Simulation summary

Ni₂AgIn₂, (0001) slab, about 10 Å thick, orientation given in the ordered crystal's axes, with bismuth in place of the outermost indium by r2SCAN meta-GGA => electron work function 4.07 eV
Cr₂Al₃ (001) surface (space group No. 213), d_slab = 8.1 Å by DFT (PBEsol) (remark: doubtful) => electron work function 4.33 eV
Ca₃Ag₂ (100) surface (space group No. 127), d_slab = 16.0 Å by r2SCAN+SOC => electron work function 2.89 eV
Ag3Al5 (space group Cm), (010) surface, 7.3 Å film by r2SCAN+SOC => electron work function 4.18 eV
NbV₆Mo₂, (001) slab, about 9 Å thick, orientation given in the ordered crystal's axes, with chromium in place of the outermost vanadium by DFT (PBEsol) => electron work function 4.04 eV
YPdNiIn (110) surface (space group No. 216), d_slab = 4.6 Å by N12 => electron work function 2.84 eV
ThSb (thorium monoantimonide) (space group No. 221), (110) face, d_slab = 13.5 Å by DFT (PBEsol) => electron work function 3.60 eV
TaMoSe₄ (space group No. 51), 2D sheet, 1 layer thick by r2SCAN+rVV10+SOC => electron work function 5.60 eV
YAu₂Al₂ (100) surface (space group No. 139), d_slab = 8.2 Å by HSE06 hybrid DFT => electron work function 4.18 eV
Ca₃FeN₃ (001) surface (space group No. 63), d_slab = 7.4 Å by DFT (PBEsol) => electron work function 2.99 eV
IrCo₂NiGa₄ (101̄0) surface (space group No. 166), d_slab = 3.6 Å by DFT (PBEsol) => electron work function 4.36 eV
MnFe₄Co (112̄0) surface (space group No. 156), d_slab = 4.9 Å by DFT (PBEsol) (remark: doubtful: the cells may differ in a second way, such as a distortion that only some of them made, so their differences needn't come from the stated change) => electron work function 4.18 eV
TiW2CrN2 (space group P4mm), (110) surface, 4.2 Å film by GAM => electron work function 3.90 eV
AgCu₉ (010) surface (space group No. 12), d_slab = 5.4 Å by HISS (remark: doubtful) => electron work function 4.31 eV
IrRh₂ (001) surface (space group No. 141), d_slab = 5.7 Å by optB88-vdW => electron work function 5.10 eV
PtCu₂Al (100) surface (space group No. 119), d_slab = 7.5 Å by r2SCAN meta-GGA => electron work function 4.65 eV